Li3LaSb2 (P-3m1, No. 164) was studied in r2SCAN shifted to the HSE06 gap, where its refractive index at long wavelengths equals 3.55, its electronic permittivity equals 12.6, its refractive index at 589 nm equals 3.90, its birefringence at long wavelengths equals 0.040, its birefringence at 589 nm equals 0.760 and its onset of direct absorption at 1 per μm equals 1.15 eV.

Within r2SCAN+rVV10 shifted to the HSE06 gap, Tl2CdUS4 (P2/m, No. 10) is found to have a refractive index at long wavelengths of 2.64, an electronic permittivity of 6.95, a refractive index at 589 nm of 2.85, a birefringence at long wavelengths of 0.122, a birefringence at 589 nm of 0.202 and an onset of direct absorption at 1 per μm of 2.46 eV.

Mg6Sb2PN (Fm-3m, No. 225) was studied in r2SCAN shifted to the HSE06 gap, where its refractive index at long wavelengths equals 3.47, its electronic permittivity equals 12.1, its refractive index at 589 nm equals 4.18, its onset of direct absorption at 1 per μm equals 1.24 eV, its computed onset above band gap equals 0.02 eV and its onset of direct absorption at 10 per μm equals 2.19 eV.

Measurements on CaHAsO4·2H2O (Cc) find a refractive index of 1.589 (pharmacolite, at 589 nm, single listed value). Within r2SCAN+rVV10 shifted to the HSE06 gap, pharmacolite (CaHAsO4·2H2O) is found to have a refractive index at long wavelengths of 1.61, an electronic permittivity of 2.60, a refractive index at 589 nm of 1.63, a birefringence at long wavelengths of 0.022, a birefringence at 589 nm of 0.023 and a Abbe number of 64.

When K3Cu(CN)4 (R3c) is measured, the refractive index is 1.5215 (at 589 nm, 298 K). Within r2SCAN shifted to the HSE06 gap, K3Cu(CN)4 (R3c, No. 161) is found to have a refractive index at long wavelengths of 1.62, an electronic permittivity of 2.64, a refractive index at 589 nm of 1.65, a birefringence at long wavelengths of 0.015, a birefringence at 589 nm of 0.017 and a Abbe number of 33.

Within r2SCAN shifted to the HSE06 gap, Li8PbO6 (R-3, No. 148) is found to have a refractive index at long wavelengths of 1.82, an electronic permittivity of 3.31, a refractive index at 589 nm of 1.86, a birefringence at long wavelengths of 0.043, a birefringence at 589 nm of 0.049 and a Abbe number of 26.

PaPdGeH (P3m1, No. 156) was studied in r2SCAN shifted to the HSE06 gap, where its refractive index at long wavelengths equals 6.21, its electronic permittivity equals 38.5, its refractive index at 589 nm equals 3.66, its birefringence at long wavelengths equals 1.195, its birefringence at 589 nm equals 0.185 and its onset of direct absorption at 1 per μm equals 0.58 eV.

Within r2SCAN+U shifted to the HSE06 gap, Li3Cu2FeO6 (C2/m) is found to have a refractive index at long wavelengths of 2.44, an electronic permittivity of 5.93, a refractive index at 589 nm of 2.77, a birefringence at long wavelengths of 0.199, a birefringence at 589 nm of 0.256 and an onset of direct absorption at 1 per μm of 2.42 eV.

Within r2SCAN shifted to the HSE06 gap, CuPS3 (C2/m, No. 12) is found to have a refractive index at long wavelengths of 2.47, an electronic permittivity of 6.12, a refractive index at 589 nm of 2.72, a birefringence at long wavelengths of 0.230, a birefringence at 589 nm of 0.345 and an onset of direct absorption at 1 per μm of 2.33 eV.

CoHfF6 (R-3m, No. 166) was studied in r2SCAN+U shifted to the HSE06 gap, where its refractive index at long wavelengths equals 1.44, its electronic permittivity equals 2.08, its refractive index at 589 nm equals 1.45, its birefringence at long wavelengths equals 0.004, its birefringence at 589 nm equals 0.004 and its Abbe number equals 73.

Cu(SeO2)2(AsF6)2 (C2) was studied in r2SCAN shifted to the HSE06 gap, where its refractive index at long wavelengths equals 1.57, its electronic permittivity equals 2.46, its refractive index at 589 nm equals 1.59, its birefringence at long wavelengths equals 0.061, its birefringence at 589 nm equals 0.071 and its Abbe number equals 36.

TlInGa2F8 (P-3m1, No. 164) was studied in r2SCAN shifted to the HSE06 gap, where its refractive index at long wavelengths equals 1.52, its electronic permittivity equals 2.32, its refractive index at 589 nm equals 1.56, its birefringence at long wavelengths equals 0.000, its birefringence at 589 nm equals 0.005 and its Abbe number equals 23.

C8H6Br2CuN2 (C2/m, No. 12) was studied in r2SCAN+rVV10 shifted to the HSE06 gap, where its refractive index at long wavelengths equals 2.00, its electronic permittivity equals 3.99, its refractive index at 589 nm equals 2.11, its birefringence at long wavelengths equals 0.271, its birefringence at 589 nm equals 0.286 and its onset of direct absorption at 1 per μm equals 2.69 eV.

SrBi2Te4 (R-3m, No. 166) was studied in r2SCAN+rVV10 shifted to the HSE06 gap, where its refractive index at long wavelengths equals 3.75, its electronic permittivity equals 14.1, its refractive index at 589 nm equals 4.98, its birefringence at long wavelengths equals 0.247, its birefringence at 589 nm equals 0.673 and its onset of direct absorption at 1 per μm equals 1.38 eV.

CaNi2O3(O2) (Pmmn, No. 59) was studied in r2SCAN+U shifted to the HSE06 gap, where its refractive index at long wavelengths equals 2.37, its electronic permittivity equals 5.63, its refractive index at 589 nm equals 2.58, its birefringence at long wavelengths equals 0.799, its birefringence at 589 nm equals 1.113 and its onset of direct absorption at 1 per μm equals 1.90 eV.

Nb4Ni5Sn5 (I-4, No. 82) was studied in r2SCAN shifted to the HSE06 gap, where its refractive index at long wavelengths equals 4.97, its electronic permittivity equals 24.7, its refractive index at 589 nm equals 4.67, its birefringence at long wavelengths equals 0.021, its birefringence at 589 nm equals 0.904 and its onset of direct absorption at 1 per μm equals 0.93 eV.